Calculated properties

According to BEEF-vdW, BaMg₂Sn₂ in P4/nmm (remark: doubtful: it includes the strain energy of another functional's geometry) has a formation energy per atom of -0.47 eV/atom.